DFT results

Calculations on Sr2MnZnO2S2 in Cm, #8 with r²SCAN+rVV10 yield a net magnetic moment of 0.00 μB per atom.